DFT (PBEsol) run on hydrogen solute at the Σ3[1-10](111) symmetrical tilt grain boundary in body-centered cubic molybdenum, one solute per 0.69 nm² of boundary area (remark: the same calculation in r2SCAN missed its lab check) finished: ΔE_seg for the lowest-energy segregation site, bulk Mo interstitial reference (negative = attractive) = -0.98 eV